Calculated properties

compound & functional & barrier height for electrons going from the bottom layer to the top layer [eV] \\
\hline
monolayer PtSe2 stacked on monolayer PtSeS & r2SCAN+rVV10 with HSE06 band edges & 0.365 \\
monolayer PtSeTe stacked on monolayer WS2 & r2SCAN+rVV10 with HSE06 band edges & 0.0416 \\
GeI2 on MgAl2S4 & r2SCAN+rVV10 with HSE06 band edges & -0.658 \\
arsenene on MoS2 & r2SCAN+rVV10 with HSE06 band edges & 0.565 \\
PtSeS on MoS2 & r2SCAN+rVV10 with HSE06 band edges & -0.411 \\
monolayer BN stacked on monolayer In2Se3-down & r2SCAN+rVV10 with HSE06 band edges & 2.95 \\
monolayer PbI2 stacked on monolayer PtSeS & r2SCAN+rVV10 with HSE06 band edges & 0.333 \\
monolayer arsenene stacked on monolayer SnSb2Te4 & r2SCAN+rVV10 with HSE06 band edges & 0.859 \\